First-principles data

FeInO3 [Pnma] by r²SCAN+U => average Bader volume of Fe 7.4 Å3, average Bader volume of In 11.6 Å3, average Bader volume of O 11.8 Å3
Zr<sub>2</sub>InB<sub>2</sub> [Cmmm] by r2SCAN => average Bader volume of Zr 14.5 Å3, average Bader volume of In 26.3 Å3, average Bader volume of B 10.8 Å3
Ni<sub>4</sub>PtIn [F-43m] by r2SCAN => average Bader volume of Ni 10.9 Å3, average Bader volume of Pt 18.6 Å3, average Bader volume of In 13.9 Å3
K<sub>3</sub>Ca<sub>2</sub>BiO<sub>6</sub> [C2/m] by r2SCAN => average Bader volume of K 18.4 Å3, average Bader volume of Ca 12.0 Å3, average Bader volume of Bi 13.3 Å3, average Bader volume of O 16.1 Å3
Y<sub>2</sub>Pt<sub>3</sub>Al<sub>4</sub>Si [P-4m2] by r2SCAN => average Bader volume of Y 15.6 Å3, average Bader volume of Pt 33.1 Å3, average Bader volume of Al 7.0 Å3, average Bader volume of Si 23.1 Å3
La<sub>2</sub>Ir<sub>5</sub>Zn<sub>5</sub> [Pmmm] by r2SCAN => average Bader volume of La 20.4 Å3, average Bader volume of Ir 21.0 Å3, average Bader volume of Zn 12.4 Å3
Ca2Rh2In3Sn [Cm] by r2SCAN => average Bader volume of Ca 14.3 Å3, average Bader volume of Rh 24.3 Å3, average Bader volume of In 24.7 Å3, average Bader volume of Sn 26.3 Å3
Ca<sub>2</sub>FeIr<sub>4</sub>Si<sub>3</sub> [P-4m2] by r2SCAN => average Bader volume of Ca 12.4 Å3, average Bader volume of Fe 11.8 Å3, average Bader volume of Ir 24.4 Å3, average Bader volume of Si 11.2 Å3